compound & space group & case & theory & remark & result \\
\hline
Pt3B2 (10-10) surface & #167 & 6.8 Å slab & r2SCAN meta-GGA & - & average nearest-neighbor distance 2.088 Å; height difference between the highest and lowest nuclei in the film 5.663 Å; shortest interatomic distance d_min 2.048 Å \\
MnCr2TaO8 & - & slab cut parallel to the (010) plane, slab thickness of about 10 Å, indexed in the ordered cell, O atoms nearest the surface replaced with Se & GGA-PBEsol & - & average nearest-neighbor distance 1.956 Å; z_max − z_min of the atomic positions 10.63 Å; minimum distance d_min from a substitution site to any atom in the rest of the slab 2.423 Å \\
ordered Na0.8Li0.2I (100) surface & #71 & 4.4 Å slab & HSE06 hybrid DFT & - & average nearest-neighbor distance 2.907 Å; height difference between the highest and lowest nuclei in the film 2.566 Å; shortest interatomic distance d_min 2.678 Å \\
Se4TeO & #5 & - & rev-vdW-DF2 & doubtful & average nearest-neighbor distance 2.189 Å; cell length c 6.928 Å; mean Te–neighbor distance (2 nearest neighbors) 2.625 Å; mean O–neighbor distance (2 nearest neighbors) 1.894 Å \\
WRu2Si & - & (110) film, about 8 Å thick (on the ordered crystal's own axes), with Co for the outermost Ru & GGA-PBEsol & - & average nearest-neighbor distance 2.409 Å; z_max − z_min of the atomic positions 6.233 Å; minimum distance d_min from a substitution site to any atom in the rest of the slab 2.240 Å \\
PdPt2NiGe2 (11-20) surface & #156 & 4.0 Å slab & r2SCAN meta-GGA & - & average nearest-neighbor distance 2.404 Å; height difference between the highest and lowest nuclei in the film 2.376 Å; shortest interatomic distance d_min 2.290 Å \\
BaAg2Al (10-10) surface & #194 & 11.9 Å slab & r2SCAN meta-GGA & - & average nearest-neighbor distance 2.860 Å; height difference between the highest and lowest nuclei in the film 10.36 Å; shortest interatomic distance d_min 2.654 Å \\
HfAgCuIn & F-43m & (110) surface, 11.5 Å film & r2SCAN meta-GGA & - & average nearest-neighbor distance 2.750 Å; height difference between the highest and lowest nuclei in the film 10.23 Å; shortest interatomic distance d_min 2.659 Å \\
La3Fe2B2N3 (100) surface & #139 & 7.3 Å slab & r2SCAN meta-GGA & - & average nearest-neighbor distance 1.965 Å; height difference between the highest and lowest nuclei in the film 5.815 Å; shortest interatomic distance d_min 1.358 Å \\
FePd5 & - & slab cut parallel to the (010) plane, t ≈ 11 Å, outermost Pd atoms replaced with Cu & GGA-PBEsol & - & average nearest-neighbor distance 2.553 Å; z_max − z_min of the atomic positions 9.037 Å; minimum distance d_min from a substitution site to any atom in the rest of the slab 2.496 Å \\
ordered HfS0.2Se1.8 & #8 & nanosheet, 1L nanosheet & r2SCAN+D3(BJ) & - & average nearest-neighbor distance 2.636 Å; z_max − z_min of the atomic positions 3.205 Å; lattice constant a 3.749 Å; cell parameter along the b axis 32.33 Å \\
ordered CdS0.2Se0.8 (100) surface & #71 & 7.9 Å slab & r2SCAN meta-GGA & - & average nearest-neighbor distance 2.630 Å; height difference between the highest and lowest nuclei in the film 6.387 Å; shortest interatomic distance d_min 2.544 Å \\
CsPdTe & C2/m & (010) surface, 6.9 Å film & r2SCAN meta-GGA & - & average nearest-neighbor distance 2.898 Å; height difference between the highest and lowest nuclei in the film 4.961 Å; shortest interatomic distance d_min 2.549 Å \\
TaNb5Ru6 (001) surface & #71 & 12.6 Å slab & r2SCAN meta-GGA & - & average nearest-neighbor distance 2.646 Å; height difference between the highest and lowest nuclei in the film 10.87 Å; shortest interatomic distance d_min 2.553 Å \\
CrN2 (11-20) surface & #187 & 9.4 Å slab & r2SCAN meta-GGA & doubtful & average nearest-neighbor distance 1.521 Å; height difference between the highest and lowest nuclei in the film 8.187 Å; shortest interatomic distance d_min 1.236 Å \\
Ni5Al (10-10) surface & #189 & 11.2 Å slab & r2SCAN meta-GGA & - & average nearest-neighbor distance 2.418 Å; height difference between the highest and lowest nuclei in the film 9.795 Å; shortest interatomic distance d_min 2.380 Å \\
ZrCoGa & P-62m & (10-10) surface, 13.9 Å film & r2SCAN meta-GGA & - & average nearest-neighbor distance 2.498 Å; height difference between the highest and lowest nuclei in the film 12.15 Å; shortest interatomic distance d_min 2.387 Å \\
UIr2Si2 (100) surface & #129 & 8.1 Å slab & GGA-PBEsol & not the ground state & average nearest-neighbor distance 2.482 Å; height difference between the highest and lowest nuclei in the film 6.518 Å; shortest interatomic distance d_min 2.344 Å \\
Y5CS5 & C2/m & (100) surface, 5.7 Å film & r2SCAN meta-GGA & - & average nearest-neighbor distance 2.614 Å; height difference between the highest and lowest nuclei in the film 4.180 Å; shortest interatomic distance d_min 2.474 Å \\
NbMo2 (10-10) surface & #164 & 15.5 Å slab & r2SCAN meta-GGA & - & average nearest-neighbor distance 2.685 Å; height difference between the highest and lowest nuclei in the film 14.10 Å; shortest interatomic distance d_min 2.554 Å \\
IrCo & - & slab cut parallel to the (010) plane, ~8 Å slab cut parallel to {0001} of the hexagonal parent structure, with Ru occupying the outermost Co sites & GGA-PBEsol & - & average nearest-neighbor distance 2.561 Å; z_max − z_min of the atomic positions 6.292 Å; minimum distance d_min from a substitution site to any atom in the rest of the slab 2.561 Å \\
Mn2FeNi (100) surface & #119 & 5.2 Å slab & GGA-PBEsol & doubtful & average nearest-neighbor distance 2.396 Å; height difference between the highest and lowest nuclei in the film 3.555 Å; shortest interatomic distance d_min 2.367 Å \\
NiPt (001) surface & #141 & 7.6 Å slab & GGA-PBEsol & - & average nearest-neighbor distance 2.570 Å; height difference between the highest and lowest nuclei in the film 5.656 Å; shortest interatomic distance d_min 2.555 Å \\
Ba3SiI2 (010) surface & #70 & 6.9 Å slab & HSE06 hybrid DFT & - & average nearest-neighbor distance 3.268 Å; height difference between the highest and lowest nuclei in the film 3.874 Å; shortest interatomic distance d_min 3.065 Å \\
BeCu (110) surface & #221 & 15.1 Å slab & r2SCAN meta-GGA & - & average nearest-neighbor distance 2.297 Å; height difference between the highest and lowest nuclei in the film 13.20 Å; shortest interatomic distance d_min 2.268 Å \\
KBiSe2 (11-20) surface & #160 & 4.2 Å slab & HSE06 hybrid DFT & - & average nearest-neighbor distance 2.780 Å; height difference between the highest and lowest nuclei in the film 2.090 Å; shortest interatomic distance d_min 2.630 Å \\
AlSb (010) surface & #8 & 4.8 Å slab & GGA-PBEsol & - & average nearest-neighbor distance 2.674 Å; height difference between the highest and lowest nuclei in the film 2.886 Å; shortest interatomic distance d_min 2.552 Å \\
Y3Pd3Ag2 (10-11) surface & #193 & 8.8 Å slab & GGA-PBEsol & - & average nearest-neighbor distance 2.740 Å; height difference between the highest and lowest nuclei in the film 8.029 Å; shortest interatomic distance d_min 2.676 Å \\
Zr2TaSe5Te & #8 & nanosheet, layer count 2 & r2SCAN+D3(BJ) & - & average nearest-neighbor distance 2.658 Å; z_max − z_min of the atomic positions 9.894 Å; mean interlayer distance 6.393 Å \\
MoGe2 & P6222 & (0001) surface, 6.7 Å film & r2SCAN meta-GGA & - & average nearest-neighbor distance 2.562 Å; height difference between the highest and lowest nuclei in the film 4.694 Å; shortest interatomic distance d_min 2.500 Å \\
RbNbCl6 (11-20) surface & #148 & 14.1 Å slab & HSE06 hybrid DFT & - & average nearest-neighbor distance 2.487 Å; height difference between the highest and lowest nuclei in the film 13.52 Å; shortest interatomic distance d_min 2.323 Å \\
Ru2CoNi2Al5 (110) surface & #99 & 6.2 Å slab & r2SCAN meta-GGA & - & average nearest-neighbor distance 2.468 Å; height difference between the highest and lowest nuclei in the film 4.231 Å; shortest interatomic distance d_min 2.345 Å \\